{"compound": "(100)-oriented Cd3Mg2Se2Te3 surface", "space_group": "#119", "system": "slab thickness = 4.5 Å", "method": "PBEsol", "VBM depth below vacuum [eV]": 5.67}
{"compound": "(11-20)-oriented Cd3Mg2S3Te2 surface", "space_group": "#160", "system": "slab thickness = 8.5 Å", "method": "r²SCAN+D3(BJ)", "VBM depth below vacuum [eV]": 5.79}
{"compound": "(110)-oriented Br5Fr4Tl surface", "space_group": "#79", "system": "slab thickness = 16.0 Å", "method": "MS0", "VBM depth below vacuum [eV]": 5.03}
{"compound": "I6Li2Se", "space_group": "#148", "system": "nanosheet, 1-layer slab", "method": "r²SCAN+D3(BJ)", "VBM depth below vacuum [eV]": 6.61}
{"compound": "Sr2Ag2ZrS5", "space_group": "C2/m", "system": "(010) surface, 5.8 Å film", "method": "HISS", "VBM depth below vacuum [eV]": 5.46}
{"compound": "(11-20)-oriented bismuth indate surface", "space_group": "#161", "system": "slab thickness = 8.8 Å", "method": "LDA", "VBM depth below vacuum [eV]": 6.45}
{"compound": "CdMgTe5Zn3", "system": "(010) surface slab, ≈9-Å-thick layer with the outermost Te substituted by Se, indices in the ordered crystal's lattice basis", "method": "PBEsol", "VBM depth below vacuum [eV]": 5.49}
{"compound": "KLiS", "system": "(100) surface slab, roughly 13 angstroms thick", "method": "SCAN+rVV10", "VBM depth below vacuum [eV]": 4.28}
{"compound": "(11-20)-oriented As2K3Na2Rb surface", "space_group": "#156", "system": "slab thickness = 8.0 Å", "method": "HISS", "VBM depth below vacuum [eV]": 2.58}
{"compound": "Li4UO5", "space_group": "I4/m", "system": "(110) surface, 18.9 Å film", "method": "sX-LDA", "VBM depth below vacuum [eV]": 6.78}
{"compound": "bismuth tellurochloride", "space_group": "#186", "system": "nanosheet, 1-layer slab", "method": "r²SCAN+D3(BJ)", "remark": "doubtful", "VBM depth below vacuum [eV]": 6.13}
{"compound": "WMoAl2N4", "space_group": "P3m1", "system": "(11-20) surface, 4.5 Å film", "method": "HISS", "VBM depth below vacuum [eV]": 3.78}